First-principles data

Task: estimate the rev-vdW-DF2 result for the band of the Ge-B stretch of BH2 bonded to Ge and Si (mixed with the wag of BH2 bonded to Ge and Si; bend of SiH bonded to B and two Si; the higher in wavenumber of 2 such; one mode per cell) at the reacting site after the step BH3(g) → BH2* + H* (at the two atoms of one dimer (bare Si and bare Ge)) on Si (001) (2×1 phase, H-capped elsewhere) (2.4 nm² cell) (remark: other bonds also changed, which the equation doesn't show; the product may have lower forms).
Answer: mean length of the bonds involved in the stretch 2.004 Å

Task: estimate the r2SCAN+rVV10 result for the band of the antisymmetric Si-O stretch of O bonded to Mg and two Si (one mode per cell) at the reacting site after the step Mg-O-H* + HfCl4 → Mg-O-HfCl3* + HCl (earlier: MgCp2 binds at O-H and loses Cp as CpH, then H2O replaces the grafted group's Cp with OH, releasing CpH) on α-cristobalite SiO2(101) with 4.9 single silanols per nm² (1.6 nm² cell) (remark: the product may have lower forms).
Answer: mean length of the bonds involved in the stretch 1.652 Å and Cartesian harmonic force constant k coupling the two atoms along their bond 20.5 eV/Å²

Task: estimate the r2SCAN+rVV10 result for the band of the O-H stretch of hydrogen-bonded OH bonded to Ga and In (one mode per cell) at the reacting site after the step O-SiH2(NEt2)* + H2O → O-SiH2(OH)* + HNEt2 (earlier: SiH2(NEt2)2 binds at O-H and loses NEt2 as HNEt2) on InGaZnO₄ (amorphous, surface OH: 6.9 nm⁻²) (1.2 nm² cell) (remark: one small patch, and a learned potential made the glass; the product may have lower forms).
Answer: mean length of the bonds involved in the stretch 0.990 Å, Cartesian harmonic force constant k coupling the two atoms along their bond 36.9 eV/Å² and H-bond contact distance between H and O 1.73 Å

Task: estimate the rev-vdW-DF2 result for the band of the Hf-O stretch of OH bonded to Hf (one mode per cell) at the reacting site after the step (O)2HfCl2* + H2O → (O)2HfCl(OH)* + HCl (earlier: HfCl4 binds at O-H and loses Cl as HCl, then the grafted group loses Cl as HCl to another O-H) on hydroxylated m-HfO₂(-111) with 2.3 terminal and 2.3 bridging OH groups per nm² (1.3 nm² cell) (remark: the product may have lower forms).
Answer: mean length of the bonds involved in the stretch 2.045 Å